Calculated properties

| Crystal | System | Functional | Remark | Isotropic ¹¹⁵In hyperfine coupling [MHz] | Principal ¹¹⁵In hyperfine value (smallest in size) [MHz] | Principal ¹¹⁵In hyperfine value (middle in size) [MHz] | Principal ¹¹⁵In hyperfine value (largest in size) [MHz] |
|---|---|---|---|---|---|---|---|
| InGaZnO₄ (amorphous) | In atom (neighbours O at 2.04, 2.12, 2.12, 2.14 and 2.29 Å; nearest metal Zn at 2.97 Å; 4.86 Å from the defect) at an O vacancy (charge +1; the missing O was bonded to 3 In and 1 Ga; nearest metals In at 2.1 Å, In at 2.3 Å, Ga at 2.3 Å, In at 2.5 Å and Ga at 3.4 Å) | HSE06 on r²SCAN geometries | not checked against measurements; a learned potential made the glass; it may ionize in a larger cell; this method's Ga and In couplings were 30 to 70% too small in two measured radicals; the isotropic part lacks core polarization; this form is never the stable one in HSE06 | 217 | 215 | 215 | 220 |